HfTaB4 [Immm]
functional: r2SCAN meta-GGA
ħω_p: 7.12 eV
r.m.s. Fermi speed: 9.23 ×10⁵ m/s
ρ·λ: 9.43 ×10⁻¹⁶ Ω m²
smallest principal plasma frequency: 6.68 eV
ω_p,max: 7.42 eV
ρλ along the most favorable axis: 8.92 ×10⁻¹⁶ Ω m²